First-principles data

## hydroxylated α-cristobalite SiO2(101) with 4.9 single silanols per nm², etch step (*O)3Si(OH) + HCl(g) + H2O(g) → (*O)3SiCl + H2O(g) + H2O(g) (HCl replacing OH, with H2O as the proton's relay), 1.63 nm² cell
HSE06-D3(BJ)//r2SCAN+rVV10 results
remark: r2SCAN+rVV10 missed its lab check on barriers; a higher saddle may lie on the way; the saddle covers only a later part of the step
barrier height measured from the adsorbed state: 1.40 eV
transition-state energy relative to the separated reactants: 0.05 eV
overall barrier including desorption (largest rise from any state to a later one): 1.46 eV

## clean (111) surface of copper, reaction C5H4N* + H2O → pyridine + OH* at a full inhibitor layer of pyridine (bound by pyridine → C5H4N* + ½ H2; 4.7 per nm²), 1.48 nm² cell
RPBE//r2SCAN+rVV10 results
remark: r2SCAN+rVV10 missed its lab check on layers' densities and losses; a higher saddle may lie on the way
barrier height measured from the adsorbed state: 1.29 eV
transition-state energy relative to the separated reactants: 1.41 eV

## hydroxylated α-Al2O3(0001), with 15.3 bridging OH per nm², reaction O-H* + RuCp2 → O-Ru(C5H5)* + CpH (first ligand exchange), 1.37 nm² cell
r2SCAN+rVV10 results
remark: this method missed its lab check on barriers; a lower path may exist
ΔE‡ (from the adsorbed state): 3.49 eV
transition-state energy relative to the separated reactants: 2.66 eV
reverse activation barrier measured from the adsorbed final state: 0.14 eV

## hydroxylated monoclinic ZrO2(-111), with 4.5 bridging OH per nm², reaction O-H* + Mo(C6H6)2 → O-Mo(C6H6)(C6H6·H)*, 1.33 nm² cell
rev-vdW-DF2//r2SCAN+rVV10 results
remark: r2SCAN+rVV10 missed its lab check on barriers; a lower path may exist; from a constrained structure, not a true saddle
barrier height measured from the adsorbed state: 2.71 eV

## H-terminated Si(001)-(2×1) except at the reaction site, reaction Ge2H6(g) → Ge2H5* + H* (dissociative adsorption) at the two atoms of one dimer (bare Si and bare Si), 2.36 nm² cell
r2SCAN+rVV10 results
remark: this method missed its lab check on barriers
ΔE‡ (from the adsorbed state): 0.23 eV
transition-state energy relative to the separated reactants: -0.26 eV
activation energy of the reverse reaction: 2.41 eV
overall energy barrier (largest rise from any state to a later one): 0.23 eV

## clean Si(001)-(2×1), reaction SiHCl3(g) → SiCl3* + H* (dissociative adsorption; SiCl3 goes to the Ge atom and H to the Si atom) at neighbouring atoms of two dimers in one row (bare Si and bare Ge), 2.36 nm² cell
rev-vdW-DF2//r2SCAN+rVV10 results
remark: r2SCAN+rVV10 missed its lab check on barriers; the path was followed in a higher electronic state
ΔE‡ (from the adsorbed state): 0.39 eV
transition-state energy relative to the separated reactants: -0.02 eV
activation energy of the reverse reaction: 1.60 eV
overall energy barrier (largest rise from any state to a later one): 0.39 eV

## bare (100) face of TiN, reaction [C4H9S]* + Ru(dmbd)(CO)3 → [C4H9S]Ru(dmbd)(CO)2* + CO (Ru(dmbd)(CO)3 = tricarbonyl(2,3-dimethylbutadiene)ruthenium) at a full inhibitor layer of butanethiol (bound by BuSH → C4H9S* + ½ H2; 5.6 per nm²), less one molecule per cell,, 1.78 nm² cell
optB88-vdW//r2SCAN+rVV10 results
remark: not checked against measurements; from a constrained structure, not a true saddle; its electronic state is in doubt; the reference layer relaxed to a lower form
barrier height measured from the adsorbed state: 2.78 eV

## clean (0001) surface of ruthenium, reaction C6H17N2Si* + H2 → SiMe2(NMe2)2 + H* at a full inhibitor layer of bis(dimethylamino)dimethylsilane (bound by SiMe2(NMe2)2 → SiC6H17N2* + ½ H2; 1.9 per nm²), 1.57 nm² cell
r2SCAN+rVV10 results
remark: this method missed its lab check on layers' densities and losses; the reference surface relaxed to a lower form
barrier height measured from the adsorbed state: 0.29 eV
transition-state energy relative to the separated reactants: 0.23 eV
maximum activation energy from any minimum along the reaction path: 0.72 eV
energy of the adsorbed products relative to the separated reactants: -0.69 eV
reaction energy to the fully separated products, referenced to the separated reactants: 0.63 eV
desorption energy of the gaseous by-product: 1.32 eV

## bare wurtzite ZnO(10-10), ligand transfer O* + Hacac → O-H* + acac*, which hands acac to a top Zn atom (originally bonded to 3 O), 1.34 nm² cell
r2SCAN+rVV10 results
remark: not checked against measurements; no saddle was found; the barrier from the intact adsorbed state is unknown
activation energy from the initial state: 0.00 eV

## amorphous SiCN:H dielectric whose H atomic fraction is 21% (represented by Si46N32C26H28), reaction Si-N + H2O → Si-OH + H-N of one molecule with one Si-N bond, at one 1.79 Å bond picked as typical, with the attacked Si bonded to 4 N, and the leaving N to 3 Si at angles of 115° and 124° to the bond
rev-vdW-DF2 on r2SCAN+rVV10 geometries results
remark: barely checked against measurements; the glass is a bond-switching model; other bonds change too; this glass's gap and easiest reactions may be those of defects; probably about 0.2 eV too low, to judge by coupled cluster on molecules; includes the molecule's move from another atom, where it may react more easily
E_act with respect to the molecule's most favorable state next to the bond: 1.33 eV

## otherwise H-covered Ge(001)-2×1, strained by −1.5% in its plane, reaction Cl* + H* → HCl(g) (recombinative desorption; both atoms leave one Ge atom) with both atoms from the first of two neighbouring top atoms that aren't dimerised (GeH-Cl and GeH-H), 2.48 nm² cell
RPBE//r2SCAN+rVV10 results
remark: r2SCAN+rVV10 missed its lab check on barriers
activation energy: 1.59 eV
reverse activation barrier measured from the adsorbed final state: 0.83 eV

## clean (110) surface of tungsten, reaction Hf(NMe2)4 → C8H23HfN4* + H* (by C-H scission; Hf(NMe2)4 = tetrakis(dimethylamido)hafnium) at a full inhibitor layer of CF3COOH (bound by CF3COOH → C2OF3* + O* + ½ H2; 3.4 per nm²), less one molecule per cell,, 1.48 nm² cell
rev-vdW-DF2//r2SCAN+rVV10 results
remark: not checked against measurements; the adsorbed precursor is ionized, so this holds only at about one per cell
barrier height measured from the adsorbed state: 0.24 eV

## bare amorphous HfO2, ligand transfer O* + COCl2 → O-COCl* + Cl*, which hands Cl to a top Hf atom (originally bonded to 5 O), 1.19 nm² cell
rev-vdW-DF2//r2SCAN+rVV10 results
remark: not checked against measurements; one patch of a glass that a learned potential made
barrier height measured from the adsorbed state: 0.35 eV
transition-state energy relative to the separated reactants: -0.55 eV
activation energy of the reverse reaction: 2.34 eV

## CaF2(111) facet, ligand transfer F* + AlCl(CH3)2 → Cl* + AlF(CH3)2, which hands Cl to a top Ca atom (originally bonded to 7 F), 1.52 nm² cell
HSE06-D3(BJ)//r2SCAN+rVV10 results
remark: r2SCAN+rVV10 missed its lab check on barriers; a higher saddle may lie on the way; a lower path may exist
barrier height measured from the adsorbed state: 0.93 eV
transition-state energy relative to the separated reactants: -0.99 eV
reverse reaction barrier with the products still adsorbed: 1.41 eV
overall barrier including desorption (largest rise from any state to a later one): 1.93 eV

## a-InGaZnO4 surface, OH coverage 6.9 nm⁻², etch step *Ga + *OH + HF(g) + NH3(g) → *Ga-F + H2O(g) + NH3(g) (HF turning OH into H2O, with NH3 as the proton's relay, with its F going to Ga), 1.16 nm² cell
HSE06-D3(BJ)//r2SCAN+rVV10 results
remark: not checked against measurements; a higher saddle may lie on the way; one patch of a glass that a learned potential made; the saddle covers only a later part of the step; the surface is metastable, as it has a lower form
activation energy from the initial state: 0.28 eV
transition-state energy relative to the separated reactants: -1.48 eV
overall barrier including desorption (largest rise from any state to a later one): 1.43 eV

## β-Si3N4(0001) with 6.0 NH2 and 6.0 NH per nm², etch step (*N)2SiF2 + HF(g) + iPrOH(g) → (*N)SiF3 + *NH + CH3(CH(CH3)(OH))(g) (HF breaking the Si-N back bond, with iPrOH as the proton's relay; once the site has reacted with 1 HF; the site also has a dative bond to *NH2), 1.50 nm² cell
r2SCAN+rVV10 results
remark: this method missed its lab check on barriers; a lower adsorbed state, with the proton already passed, may exist; a lower path may exist
barrier height ΔE‡ above the adsorbed pre-reaction complex: 1.28 eV

## bare NiO(100), etch step ClF3(g) → ClF2 (on 2 Ni) + F (on 1 Ni) (ClF3 breaking its Cl-F bond), 1.38 nm² cell
r2SCAN+rVV10 results
remark: not checked against measurements; no Hubbard U; no saddle was found
activation energy from the initial state: 0.00 eV

## clean Si(001)-2×1, strained by +1.5% in its plane, reaction C (adatom) + Si (top layer) → C (top layer) + Si (adatom) (an adatom's exchange into the top layer), 2.44 nm² cell
HSE06-D3(BJ)//r2SCAN+rVV10 results
remark: not checked against measurements; a bare dimer is flat rather than buckled in some state; on this stretched face a flat dimer may be lower
activation energy from the start of the reaction path: 0.91 eV
activation energy of the reverse reaction: 1.43 eV
overall energy barrier (largest rise from any state to a later one): 0.91 eV

## bare WC(0001), ending in W, reaction SiMe3(NMe2) → SiC4H12N* + CH3* (SiMe3(NMe2) = (dimethylamino)trimethylsilane), 0.88 nm² cell
RPBE//r2SCAN+rVV10 results
remark: r2SCAN+rVV10 missed its lab check on barriers; a lower, reacted state exists
barrier height measured from the adsorbed state: 0.95 eV

## a-WO3 surface (4.1 OH nm⁻²) representing the native oxide of tungsten, reaction O-H* + MoOF4 → O-MoOF3* + HF, 1.46 nm² cell
HSE06-D3(BJ)//r2SCAN+rVV10 results
remark: r2SCAN+rVV10 missed its lab check on barriers; an unconfirmed saddle; one patch of a glass that a learned potential made
barrier height measured from the adsorbed state: 0.46 eV
transition-state energy relative to the separated reactants: -0.54 eV

## H-covered Si(001)-2×1 with one As atom in place of the first atom's dimer partner, reaction H* + H* → H2(g) (recombinative desorption) at neighbouring atoms of two dimers in one row (Si-H and Si-H), no H on As, 2.36 nm² cell
HSE06-D3(BJ)//r2SCAN+rVV10 results
remark: r2SCAN+rVV10 missed its lab check on barriers
activation energy: 2.32 eV
reverse activation barrier measured from the adsorbed final state: 0.05 eV
overall energy barrier including desorption (largest rise from any state to a later one): 2.35 eV

## Ir(111) with 1.0 Br per nm² on its terrace, etch step *Ir + *Br → IrBr(g) (the Ir is an adatom, and takes Br from the terrace), 1.02 nm² cell
RPBE//r2SCAN+rVV10 results
remark: not checked against measurements; its electronic state is in doubt
activation energy: 0.06 eV
reverse reaction barrier with the products still adsorbed: 0.52 eV

## Cl-covered Si0.75Ge0.25(001)-2×1, strained to the lattice of Si (−1.0%), reaction GeH4(g) + Cl* → H* + GeH3Cl(g) (exchange with a surface group; the two bonds swap partners) at a surface Si atom, 2.36 nm² cell
ωB97M-V//r2SCAN+rVV10 results
remark: not checked against measurements; one random arrangement of the alloy
ΔE‡ (from the adsorbed state): 1.63 eV
transition-state energy relative to the separated reactants: 1.49 eV
reverse activation barrier measured from the adsorbed final state: 1.46 eV
overall energy barrier including desorption (largest rise from any state to a later one): 1.63 eV

## amorphous-phase HfSiO4, reaction Si-O + H2O → Si-OH + H-O of one molecule with one Si-O bond, mean over 3 typical bonds
rev-vdW-DF2 on r2SCAN+rVV10 geometries results
remark: barely checked against measurements; a learned potential made the glass; probably about 0.2 eV too low, to judge by coupled cluster on molecules; the search is unsure in glasses with a metal; at some sites the attacked bond doesn't fully break; at some sites it includes the molecule's move from another atom, where it may react more easily
E_act with respect to the molecule's most favorable state next to the bond: 1.77 eV